DFT results

Calculations on Ag substituting for Nb (site 3 of 3) in BaNb7O9 (space group P4/mmm) (14.3% Ag) with N12 yield a density of states within about 0.4 eV of the Fermi energy of 0.310 states/eV per atom.
Calculations on intermetallic La2Pd6Sn (space group P-3) with HSE06 (remark: doubtful: the average over energy may be far from the value at the Fermi level itself, and can even change the other way) yield a density of states within about 0.4 eV of the Fermi energy of 0.457 states/eV per atom.
With PBEsol, we obtain for Co2NiPd2Si10 (cobalt nickel palladium silicide) (space group Immm) a density of states within about 0.4 eV of the Fermi energy of 0.214 states/eV per atom and a ΔH_mix relative to Co2Ni3Si10 (Immm) and Co2Pd3Si10 (Immm) of 6.276 meV per atom.
Calculations on niobium trialuminide (space group Pm-3m) with LDA yield a density of states within about 0.4 eV of the Fermi energy of 0.557 states/eV per atom.